CdAlSbTe (R3m) / r2SCANh / εs: 10.8
indium niobium oxide (InNbO3) (R-3) / HSE / εs: 20.7
double perovskite Ca2ScSbO6 / r²SCAN / εs: 17.8
MoO(PO4) (P4/n) / r2SCAN+U+rVV10, with HSE06's ε∞ / εs: 8.3
lead titanium oxide (PbTi3O7) (P2_1/m) / r2SCANh / εs: 48.0
magnesium gallium oxide (P2_1/c) / r2SCANh / εs: 9.2 [experimental value: MgGa2O4 (spinel, Fd-3m): static permittivity 9.3 (maximum value among ceramics)]
Sr3Ga3Ge2TaO14 (P321) / HSE / εs: 14.1
stannite Cu2ZnSiTe4 (I-42m) / r²SCAN / εs: 12.9
zinc aluminate spinel (Fd-3m) / r²SCAN / εs: 8.6 [experimental value: static permittivity 8.5 (spinel, ceramic, microwave frequency)]
orthorhombic distrontium silicide / HSEsol / εs: 24.2
CaGa4O7 (C2/c) / r2SCAN0 / εs: 9.2
niobium vanadium oxide (NbVO4) (C2/m) / r2SCAN+U, with HSE06's ε∞ / εs: 16.0
Pb3Zn3(TeO6)(PO4)2 (P321) / r2SCANh / εs: 19.8
ordered AlSb0.5P0.5 (I-42d) / r2SCANh / εs: 10.5
Li2Ni3AlO6 (C2) / r2SCAN+U, with HSE06's ε∞ / εs: 13.1
Mg3Hg2Se5 (I-4m2) / r2SCAN+rVV10 / εs: 11.5